{"formula": "gas-phase oxidative addition Ir(MeCp) + SiHCl3 → IrH(SiCl3)(MeCp)", "xc": "ωB97X-D3(BJ)", "remark": "an atom bridges the metal and another atom in the product", "S(products) − S(reactants) at 298 K and 1 bar [J/(mol K)]": -191.2, "zero-point energy correction to the reaction enthalpy [kJ mol⁻¹]": 7.1}
{"formula": "gallium zinc oxide (amorphous, 2 Ga per 1 Zn)", "case": "O atom (bonded to 3 Ga; 2.79 Å from the defect) at an O vacancy (charge +2; the missing O was bonded to 2 Ga and 1 Zn; nearest metals Ga at 1.9 Å, Ga at 2.2 Å, Zn at 2.5 Å, Ga at 3.4 Å and Ga at 3.5 Å)", "xc": "DFT-r2SCAN", "remark": "such values missed their lab check; a learned potential made the glass", "nuclear quadrupole coupling constant C_Q of ¹⁷O [MHz]": 4.25, "quadrupolar asymmetry parameter ηQ": 0.32}
{"formula": "OH-terminated m-ZrO2(-111) (4.5 bridging OH nm⁻²)", "case": "C atom (bonded to 2 H and 2 C; one of 2 alike) of intact adsorbed Ru(EtCp)2, θ = 0.75 nm⁻²", "xc": "PBEsol ΔSCF on r2SCAN+rVV10 geometries", "remark": "its lab check passed, but had no case like this", "C 1s binding energy (referenced to the vacuum level of the adsorbate-free surface, calibrated to one measured line) [eV]": 289.92}
{"formula": "the gas-phase protolysis AlCl3 + PH3 → Al(PH2)Cl2 + HCl", "xc": "ωB97X-D3(BJ)", "interatomic distance R(Al-P) of the newly created bond in the first product [Å]": 2.28, "Al–P Mayer bond order in the first product (new bond)": 1.15, "Hirshfeld atomic charge of aluminum in product 1 [e]": 0.47, "H-Cl bond length in the second product (bond formed by the reaction) [Å]": 1.28, "Mayer bond order of the new H-Cl bond in the second product": 0.99}
{"formula": "zinc-blende InP", "sg": "F-43m", "case": "Cd–vacancy complex (CdIn–VP), charge state 0", "xc": "DFT-r2SCAN", "remark": "the vacancy's electrons may be shared out unevenly", "mean Bader charge per atom for 2 In atoms lying 3.0 Å from the defect center [e]": 0.56, "mean Bader charge per atom for 3 P atoms lying 3.1 Å from the defect center [e]": -0.81, "atoms-in-molecules (AIM) charge of one indium atom 3.7 Å from the defect's center [e]": 0.75, "mean Bader charge per atom for 2 P atoms lying 4.2 Å from the defect center [e]": -0.81, "mean Bader charge per atom for 2 P atoms lying 4.3 Å from the defect center [e]": -0.82, "mean Bader charge per atom for 2 P atoms lying 4.4 Å from the defect center [e]": -0.81}
{"formula": "clean MgO(100) surface", "case": "ordered monolayer of the sulfonic acid C6H6O3S (R-SO3H → RSO3* + H*, R = phenyl, H* on a surface anion), Γ = 3.25 molecules nm⁻², 2/cell", "xc": "rev-vdW-DF2", "remark": "this kind of calculation missed its lab check; such tilts were far too large", "average angle between the molecular tails and the surface normal [deg]": 5.5}
{"formula": "m-HfO2", "case": "N–Sc complex (NO–ScHf), charge -1, spin 1/2, on the O site with 4 Hf at a mean 2.20 Å, about C1 symmetry, nucleus: N with 3 Hf at 2.13 to 2.19 Å and 1 Sc at 2.53 Å, part of the defect and with the most spin", "xc": "DD-PBE0 on HSE06 geometries", "remark": "this charge is never the stable one", "isotropic ¹⁴N hfcc [MHz]": 15.4, "axial part b of the ¹⁴N hyperfine interaction (A∥ = a_iso + 2b) [MHz]": 35.6, "¹⁴N quadrupole coupling constant e²qQ/h [MHz]": 6.22, "Voronoi spin population of the atom [electrons]": 0.796}
{"formula": "HfSi2", "sg": "Cmcm", "case": "C49-type, c < a < b, shear on the (010) plane in the [100] direction, all other stresses relaxed", "xc": "DFT-r2SCAN", "interatomic distance of the most elongated Hf-Si neighbor pair at 17.5% applied shear strain [Å]": 3.407, "interatomic distance of the most elongated Hf-Si neighbor pair at 21% applied shear strain [Å]": 3.529, "interatomic distance of the most elongated Hf-Si neighbor pair at 22.8% applied shear strain [Å]": 3.595}